{"formula": "trigonal AlSbSiO6", "sg": "P3, #143", "xc": "r²SCAN", "net spin moment [Bohr magnetons per atom]": 0.00}